[HISS] As vacancy in the interfacial region between Al₂O₃ and the In-terminated InAs(001) substrate, 2.0 Å into the InAs from interface 1, the upper cation-terminated (001) face of InAs against Al₂O₃, site bonded to 4 In (remark: one site in one model; one charge is only metastable; includes a wider rearrangement of the stack; the defect moves or rebonds away from this site; not converged with the cell's size; the same calculation in HSE06 missed its lab check): E(-1/-3) − EV, with EV of InAs = 1.64 eV